When scheelite-type BaWO4 (space group I41/a) (+2.25% shear strain between [001] and [110]) is calculated with DFT (PBEsol) (remark: doubtful), the conduction-band effective mass is 1.61 m₀. We ran PET-MAD-S 1.6 (machine-learned potential) on VNbWRu3 (space group P4mm) and found that its formation energy per atom is -0.16 eV per atom.